Calculated properties

At the r²SCAN+rVV10 level, a free-standing ZrO₂ slab (parent phase: polar orthorhombic Pca21, orientation: (011), cation layers: 8) (polar along c, each face carrying 3 H₂O per 38 Å² cell, with 1 H⁺ fewer on the positive face and 1 more on the negative face) (remark: not checked against measurements) shows a mean d(M–O_3c) at the P⁺ surface of 2.12 Å, a ⟨q_Bader⟩ of O_3c at the positive polar surface of -1.31 e, an average M–OH bond length for OH attached to 1 metal center at the P+ surface of 2.08 Å, a Bader charge averaged over OH species bonded to 1 cation at the surface with positive bound charge of -0.69 e, a mean metal–OH distance for OH bonded to 2 metal atoms at the positive polar face of 2.18 Å and a mean Bader charge of μ_2-OH on the face at the positive end of the polarization of -0.71 e.
At the r²SCAN+rVV10 level, a free-standing Hf₀.₅Zr₀.₅O₂ slab (parent phase: polar orthorhombic Pca21, orientation: (111), cation layers: 5) ([001] polar axis, Hf and Zr on alternating atomic planes, HF adsorbed on both surfaces at 4 per 45 Å² each) (remark: not checked against measurements) shows a mean d(M–O_3c) at the P⁺ surface of 2.11 Å, a ⟨q_Bader⟩ of O_3c at the positive polar surface of -1.31 e, a mean d(M–O_4c) at the P⁺ surface of 2.19 Å, a ⟨q_Bader⟩ of O_4c at the positive polar surface of -1.34 e, an average M–H₂O bond length for H₂O attached to 1 metal center at the P+ surface of 2.32 Å and a Bader charge averaged over H₂O species bonded to 1 cation at the surface with positive bound charge of 0.06 e.
At the r²SCAN+rVV10 level, a free-standing HfO₂ slab (parent phase: polar orthorhombic Pca21, orientation: (111), cation layers: 2) (bare surfaces, in-plane lattice vectors optimized, as-cleaved areas, polar c-axis, faces assigned from the as-cleaved polarization) (remark: not checked against measurements; the film left that phase as it relaxed, and what it became depends on the search) shows a ⟨M–O⟩ bond length of 3-coordinated O at the negative polar (P⁻) termination of 2.11 Å, a ⟨q_Bader⟩ of O bound to 3 cations at the P− face of -1.31 e, a ⟨M–O⟩ bond length of 4-coordinated O at the negative polar (P⁻) termination of 2.16 Å and a ⟨q_Bader⟩ of O bound to 4 cations at the P− face of -1.34 e.